Calculated properties

* TiNiGa (P6̄2m, #189), -0.5% isotropic strain within the (101̄0) plane: DFT-HSE06 DOS near E_F (about ±0.2 eV) 0.359 states/eV per atom, elastic strain energy 0.579 meV per atom, mean biaxial stress (tension positive) -1.317 GPa
* TiPt₂Se₄Te₂ (P3̄m1, #164): LDA (VWN) DOS near E_F (about ±0.2 eV) 0.484 states/eV per atom, largest atomic spin magnetic moment 0.000 μ_B
* ZrTiW4 (F-43m): DFT-r2SCAN DOS near E_F (about ±0.2 eV) 0.400 states/eV per atom, direction-averaged Drude plasma frequency 4.564 eV, mean ρ_0 × λ over crystal directions 16.15 10⁻¹⁶ Ω m²
* Mn5Rh (P-62m): LAK DOS near E_F (about ±0.2 eV) 1.176 states/eV per atom
* Ru₃Al₂Sn (P3̄m1, #164): DFT-PBEsol DOS near E_F (about ±0.2 eV) 0.644 states/eV per atom, arithmetic mean of the Voigt and Reuss shear moduli 106.3 GPa, Young's modulus E in the Hill approximation 273.8 GPa, c11 361.9 GPa, c12 147.8 GPa, c13 137.3 GPa
* IrRhZnGa (F-43m), +1.5% biaxial strain in the (110) plane: DFT-r2SCAN DOS near E_F (about ±0.2 eV) 0.243 states/eV per atom, mean carrier speed at the Fermi energy 9.246 10⁵ m/s, elastic strain energy 7.041 meV per atom, mean biaxial stress (tension positive) 5.374 GPa
* LaRu₂AsP (I4mm, #107): WC DOS near E_F (about ±0.2 eV) 0.557 states/eV per atom
* Ba₂MgIn₃ (Cm, #8), +0.75% isotropic strain within the (001) plane: DFT-HSE06 DOS near E_F (about ±0.2 eV) 0.421 states/eV per atom, elastic strain energy 0.857 meV per atom, mean biaxial stress (tension positive) 0.521 GPa